First-principles data

- monoclinic Ba2P7I (space group P2_1/m, No. 11), neutral missing barium atom (next to 1 I and 10 P), relative to the pure elements, supercell of 40 atoms: DFT-PBEsol defect formation enthalpy ΔH_f 5.54 eV